Formula & Case & Functional & Remark & Bond distance R(Cu–H) [Å] & Shortest Cu–Cu bond [Å] & Longest Cu–Cu bond length [Å] & Length of the Cu-Ge bond to the adsorbed species [Å] \\
\hline
pristine copper (111) substrate & surface Cu atom (bonded to H and 9 Cu, and to Ge of the adsorbate; 0.1 Å above the adsorbate-free surface's top heavy atom; one of 2 alike) beside the adsorbed product of the step GeH4 → GeH3* + H*, surface coverage 1.14 nm⁻² & r2SCAN+rVV10 & the product may have lower forms & 1.74 & 2.49 & 2.59 & 2.64 \\